DFT results

tetragonal MgSn3 (I4/mmm), point defect V_Sn (q = 0) (site 2 of 2), 32-atom cell, Mg-rich by BEEF-vdW -> ΔEf 0.29 eV
hexagonal NNb (P-62m), point defect V_Nb (q = 0) (3-fold site), 36-atom cell, N-rich by r2SCAN+SOC -> ΔEf 2.23 eV
orthorhombic ordered Sn0.5Ge0.25Si0.25 (Ama2), point defect Ge_i (q = 0), 32-atom cell, from the pure elements by HSE06 (remark: doubtful: it includes the strain energy of another functional's geometry) -> ΔEf 2.05 eV
rhombohedral Al4LaPd2Rh (R-3m), point defect Pd_Rh (q = 0), 32-atom cell, from the pure elements by WC (remark: doubtful: it includes the strain energy of another functional's geometry) -> ΔEf 0.33 eV
orthorhombic Cd4S4TeZn (Imm2), point defect V_S (q = 0) (site 4 of 4), 30-atom cell, from the pure elements by PBEsol -> ΔEf 2.86 eV
Li4Mg2SiGe (Cmm2), neutral F interstitial, 32-atom cell, from the pure elements by PBEsol -> ΔEf -3.60 eV
monoclinic O5Y2Zr (C2/c), point defect Y_i (q = 0), 32-atom cell, from the pure elements by PET-OMat-S (machine-learned potential) -> ΔEf 3.36 eV
cubic GePdTe (P213), point defect Te_Ge (q = 0), 24-atom cell, from the pure elements by PET-MAD-S 1.6 (machine-learned potential) -> ΔEf 0.14 eV
tetragonal Ga5IrU (P4/mmm), point defect V_Ir (q = 0), 28-atom cell, from the pure elements by LDA (remark: doubtful: the cells may be in different spin or electronic states, so their differences needn't come from the stated change) -> ΔEf 2.85 eV
Pb5SnS2Te4 (Pm), neutral Pb-on-Te antisite (site 3 of 4), 24-atom cell, from the pure elements by r²SCAN -> ΔEf 2.48 eV
orthorhombic MoS8Ti2W (Imm2), point defect H_i (q = 0), 24-atom cell, from the pure elements by PET-OMAD-S (machine-learned potential) (remark: doubtful: it includes the strain energy of another functional's geometry) -> ΔEf -0.12 eV
BaLaAgS3 (C2/m), neutral La-on-Ag antisite, 36-atom cell, from the pure elements by MS1 (remark: doubtful: it includes the strain energy of another functional's geometry) -> ΔEf -2.09 eV
monoclinic Cl2O2Pb2Sr (C2/m), point defect Sr_Pb (q = 0), 28-atom cell, from the pure elements by PET-OMAD-S (machine-learned potential) (remark: doubtful: it includes the strain energy of another functional's geometry) -> ΔEf -3.64 eV
trigonal GeSi2Ti3Zr3 (P31m), point defect V_Zr (q = 0), 27-atom cell, from the pure elements by optB86b-vdW (remark: doubtful: it includes the strain energy of another functional's geometry) -> ΔEf 4.53 eV
monoclinic CrS6Ta2 (C2/m), point defect V_Ta (q = 0), 36-atom cell, from the pure elements by rVV10 -> ΔEf 3.91 eV
In2GaP2As (Pm), neutral In vacancy (site 2 of 4), 24-atom cell, from the pure elements by r²SCAN -> ΔEf 4.37 eV